Calculations on the (100) surface of YNbO4 (P21) (15.3 Å film) with DFT (PBEsol) yield an average nearest-neighbor distance of 1.988 Å, a geometric slab thickness excluding atomic radii of 14.69 Å and a shortest interatomic distance d_min of 1.803 Å.

Calculations on a thin (001)-oriented layer of MgO (thickness ≈ 8 Å, Cd substituted for the outermost Mg) with DFT-LDA yield an average nearest-neighbor distance of 2.087 Å, a vertical distance between the top and bottom atoms of 6.934 Å and a nearest-neighbour distance from a substitution site to the rest of the slab of 2.092 Å.

With DFT-LDA, we obtain for the (001) face of Ag2Mg (Immm, no. 71) (8.8 Å thick film) an average nearest-neighbor distance of 2.765 Å, a geometric slab thickness excluding atomic radii of 7.074 Å and a shortest interatomic distance d_min of 2.759 Å.

Calculations on the (010) face of ordered Cd0.75Zn0.25O (C2/m, no. 12) (8.2 Å thick film) with DFT (PBE) yield an average nearest-neighbor distance of 2.151 Å, a geometric slab thickness excluding atomic radii of 6.617 Å and a shortest interatomic distance d_min of 1.910 Å.